Computed values

MACE-MPA-0 (machine-learned potential) predicts that LiNi₈ (space group No. 139) has a ΔEf of 0.0 eV per atom.

hybrid DFT (HSE06) gives Mg₃S₄Ta (space group No. 65) a calculated bandgap energy of 0.0 eV.